Computed values

Formula	Space group	Theory	Remark	Result
LaYMo2N6	Amm2	DFT-PBEsol	without LO-TO splitting	highest-frequency Γ mode without LO–TO splitting 926 cm⁻¹
ordered Sn0.5Si0.5O2	Pnc2	DFT (r2SCAN)	-	lowest zone-centre optic mode frequency (negative when imaginary) 147.5 cm⁻¹; relative permittivity ε_r (electronic contribution, averaged over directions) 3.819; isotropically averaged refractive index n(λ → ∞) 1.954
Rb2NbSeBr3Cl2	Fmm2	hybrid DFT (HSE06)	-	heat of formation -1.52 eV per atom
V3Mo	Immm	PET-OMAD-S (machine-learned potential)	without LO-TO splitting	highest-frequency Γ mode without LO–TO splitting 286 cm⁻¹